crystal  space group  system  theory  remark  nitrogen-14 hyperfine interaction tensor eigenvalue closest to zero [MHz]  ¹⁴N principal hyperfine coupling constant (middle by magnitude) [MHz]  largest-magnitude principal value of the ¹⁴N hyperfine tensor [MHz]  core-polarization contribution to the ¹⁴N isotropic hyperfine coupling constant [MHz]
alpha-quartz SiO2  No. 154  N incorporated on the O sublattice paired with Mg incorporated on the Si sublattice, charge +2, spin 1/2, about C1 symmetry, nucleus: N with 2 O at 1.31 to 1.47 Å, part of the defect and with the most spin  HSE06  -  -4.82  -7.98  135  -46.0
sinoite (Si2N2O)  -  N monovacancy paired with F incorporated on the O sublattice, charge +1, spin 1/2, about C1 symmetry, nucleus: N with 3 Si at 1.70 to 1.71 Å, 1.7 Å from the atom with the most spin  HSE06  this charge is never the stable one  15.8  16.2  22.6  -1.63
β-Si3N4  P63/m  B on Si's site next to C on Si's site, charge 0, spin 1/2, about C1 symmetry, nucleus: N with 3 Si at 1.74 to 1.75 Å, 2.76 Å from the atom with the most spin  HSE06  -  2.61  2.62  14.4  -3.72
c-BN  -  C incorporated on the B sublattice, charge 0, spin 1/2, about C3v symmetry, nucleus: N with 3 B at 1.49 Å, 2.04 Å from the atom with the most spin  HSE06  this charge is never the stable one  67.8  67.8  100  -9.67
AlN  -  B incorporated on the Al sublattice, charge +1, spin 1/2, about Cs symmetry, nucleus: N with 4 Al at 1.88 to 1.91 Å, 2.91 Å from the atom with the most spin, mean of 2 alike  HSE06  -  1.21  1.23  7.99  -2.08
GaN  -  Li incorporated on the Ga sublattice, charge -1, spin 1/2, about C3v symmetry, nucleus: N with 4 Ga at 1.95 to 1.96 Å, 2.98 Å from the atom with the most spin, mean of 3 alike  HSE06  -  1.63  1.67  9.02  -2.34
m-HfO2  -  N incorporated on the O sublattice paired with N incorporated on the O sublattice, charge +1, spin 1/2, on the O site with 3 Hf at a mean 2.08 Å and the O site with 3 Hf at a mean 2.08 Å, about C1 symmetry, nucleus: N with 1 N at 1.36 Å and 2 Hf at 2.10 to 2.19 Å, part of the defect and with the most spin  HSE06  -  -4.18  -5.83  86.5  -30.5
rutile SnO2  P42/mnm  N on O's site next to a vacancy of O, charge +2, spin 1/2, about C2v symmetry, nucleus: N with 3 Sn at 2.07 to 2.25 Å, part of the defect and with the most spin  HSE06  -  -8.30  -9.16  118  -44.6
4H-SiC  P63mc  P on Si's site next to interstitial N, 4H polytype, charge +1, spin 1/2, on the quasi-cubic site of Si, about C1 symmetry, nucleus: N with 1 C at 1.36 Å and 2 Si at 1.70 to 1.72 Å, part of the defect, 1.36 Å from the atom with the most spin  HSE06  -  -7.03  -7.37  7.40  -3.78
β-Ga2O3  No. 12  N interstitial defect, charge +2, spin 1/2, about C1 symmetry, nucleus: N with 2 O at 1.30 to 1.35 Å and 1 Ga at 1.98 Å, part of the defect and with the most spin  HSE06  -  4.46  5.46  124  -39.1
Si  -  N interstitial defect paired with C on a lattice site, charge 0, spin 1/2, about C1 symmetry, nucleus: N with 3 Si at 1.73 to 1.79 Å, part of the defect, 1.73 Å from the atom with the most spin  HSE06  -  5.13  5.58  8.38  -0.54
HfZrO4  Pc  N on O's site, polar orthorhombic phase, Hf and Zr in alternate (001) planes, charge 0, spin 1/2, on the O site with 2 Hf and 1 Zr at a mean 2.11 Å, about C1 symmetry, nucleus: N with 2 Hf at 2.10 to 2.18 Å and 1 Zr at 2.20 Å, part of the defect and with the most spin  HSE06  this charge is never the stable one  -17.9  -18.7  92.3  -37.4